DFT results

When an O atom (bonded to 1 In and 3 Zn; to 2 In and 2 Zn without the defect; 2.79 Å from the defect) at an O vacancy with one H 4.0 Å away (charge -1; as H on metal; the missing O was bonded to 4 Zn; the metals nearest to the vacant site are In at 1.9 Å, Zn at 2.0 Å, Zn at 2.0 Å, Zn at 2.0 Å and In at 3.2 Å) in amorphous In-Zn mixed oxide with a molar In-to-Zn ratio of 1:5 is calculated with r2SCAN meta-GGA (remark: not checked against measurements; a learned potential made the glass; it may ionize in a larger cell; metals trap two of the electrons, and in HSE06 such forms are almost never as stable as charge +1; without the cell's charged background, about 0.2 eV higher per unit of positive charge; with the core hole its sign may differ), the initial-state contribution to the O 1s binding energy shift from the average over O atoms in the defect-free film is -0.19 eV and the initial-state O 1s core-level shift (CLS) from the same atom's binding energy in the pristine structure is -0.10 eV.

When an O atom (bonded to 3 In and 1 Zn; 3.19 Å from the defect) at interstitial H (charge +1; as a hydroxyl; nearest metals Zn at 2.3 Å, In at 2.6 Å, In at 2.6 Å, In at 2.6 Å and In at 3.0 Å) in a-In–Ga–Zn–O with cation ratio In:Ga:Zn = 3:1:1 is calculated with r2SCAN meta-GGA (remark: not checked against measurements; a learned potential made the glass; the structure isn't a minimum in HSE06; includes a lasting rearrangement of the glass; without the cell's charged background, about 0.2 eV higher per unit of positive charge; with the core hole its sign may differ), the initial-state contribution to the O 1s binding energy shift from the average over O atoms in the defect-free film is -0.11 eV and the initial-state O 1s core-level shift (CLS) from the same atom's binding energy in the pristine structure is 0.03 eV.

When an O atom (bonded to 3 In and 1 Ga; 2.37 Å from the defect) at interstitial H (charge +1; as a hydroxyl; nearest metals In at 2.4 Å, In at 2.6 Å, Ga at 2.8 Å, In at 2.8 Å and In at 3.0 Å) in amorphous In-Ga mixed oxide with a molar In-to-Ga ratio of 3:1 is calculated with r2SCAN meta-GGA (remark: not checked against measurements; a learned potential made the glass; includes a lasting rearrangement of the glass; without the cell's charged background, about 0.2 eV higher per unit of positive charge; with the core hole its sign may differ), the initial-state contribution to the O 1s binding energy shift from the average over O atoms in the defect-free film is 0.00 eV and the initial-state O 1s core-level shift (CLS) from the same atom's binding energy in the pristine structure is 0.09 eV.

When an O atom (bonded to 2 In and 1 Zn; to 3 In and 1 Zn without the defect; 1.77 Å from the defect) at interstitial H (charge +1; as a hydroxyl; nearest metals Ga at 2.4 Å, In at 2.6 Å, In at 2.8 Å, In at 2.9 Å and Zn at 3.2 Å) in a-In–Ga–Zn–O with cation ratio In:Ga:Zn = 10:1:1 is calculated with r2SCAN meta-GGA (remark: not checked against measurements; a learned potential made the glass; includes a lasting rearrangement of the glass; without the cell's charged background, about 0.2 eV higher per unit of positive charge; with the core hole its sign may differ), the initial-state contribution to the O 1s binding energy shift from the average over O atoms in the defect-free film is -0.49 eV and the initial-state O 1s core-level shift (CLS) from the same atom's binding energy in the pristine structure is -0.03 eV.

We ran r2SCAN meta-GGA on an O atom (bonded to 1 Ga and 3 Zn; 2.56 Å from the defect) at interstitial H (charge -1; as a hydroxyl; nearest metals Zn at 2.4 Å, Zn at 2.4 Å, Zn at 2.4 Å, Ga at 2.6 Å and In at 2.7 Å) in amorphous In-Ga-Zn oxide (In:Ga:Zn = 1:3:2) (remark: not checked against measurements; a learned potential made the glass; metals trap two of the electrons, and in HSE06 such forms are almost never as stable as charge +1; includes a lasting rearrangement of the glass; without the cell's charged background, about 0.2 eV higher per unit of positive charge; with the core hole its sign may differ) and found that its initial-state contribution to the O 1s binding energy shift from the average over O atoms in the defect-free film is 0.03 eV and its initial-state O 1s core-level shift (CLS) from the same atom's binding energy in the pristine structure is -0.34 eV.

We ran r2SCAN meta-GGA on an O atom (of a hydroxyl; neighbours Ga at 1.91 Å (which has 5 O), Zn at 1.91 Å (4 O); H at 0.977 Å; 0.98 Å from the defect) at interstitial H (charge -1; as a hydroxyl; nearest metals Ga at 2.3 Å, Zn at 2.4 Å, Ga at 2.6 Å, Ga at 3.1 Å and Zn at 3.2 Å) in amorphous Ga-Zn mixed oxide with a molar Ga-to-Zn ratio of 5:1 (remark: not checked against measurements; a learned potential made the glass; metals trap two of the electrons; without the cell's charged background, about 0.2 eV higher per unit of positive charge; with the core hole its sign may differ) and found that its initial-state contribution to the O 1s binding energy shift from the average over O atoms in the defect-free film is 0.20 eV and its initial-state O 1s core-level shift (CLS) from the same atom's binding energy in the pristine structure is 0.15 eV.

We ran r2SCAN meta-GGA on an O atom (bonded to 3 In and 1 Zn; 3.68 Å from the defect) at interstitial H (charge -1; as a hydroxyl; nearest metals In at 2.6 Å, In at 3.0 Å, In at 3.0 Å, In at 3.3 Å and In at 3.3 Å) in amorphous In-Zn mixed oxide with a molar In-to-Zn ratio of 5:1 (remark: not checked against measurements; a learned potential made the glass; the structure isn't a minimum in HSE06; it may ionize in a larger cell; metals trap two of the electrons, and in HSE06 such forms are almost never as stable as charge +1; includes a lasting rearrangement of the glass; without the cell's charged background, about 0.2 eV higher per unit of positive charge; with the core hole its sign may differ) and found that its initial-state contribution to the O 1s binding energy shift from the average over O atoms in the defect-free film is 0.14 eV and its initial-state O 1s core-level shift (CLS) from the same atom's binding energy in the pristine structure is -0.06 eV.

When an O atom (bonded to 2 In and 3 Zn; 3.71 Å from the defect) at an O vacancy (charge +2; the missing O was bonded to 1 In and 3 Zn; nearest metals Zn at 2.2 Å, Zn at 2.4 Å, Zn at 2.4 Å, In at 2.6 Å and Zn at 3.1 Å) in amorphous In-Zn mixed oxide with a molar In-to-Zn ratio of 1:3 is calculated with r2SCAN meta-GGA (remark: not checked against measurements; a learned potential made the glass; without the cell's charged background, about 0.2 eV higher per unit of positive charge; with the core hole its sign may differ), the initial-state contribution to the O 1s binding energy shift from the average over O atoms in the defect-free film is -0.26 eV and the initial-state O 1s core-level shift (CLS) from the same atom's binding energy in the pristine structure is -0.18 eV.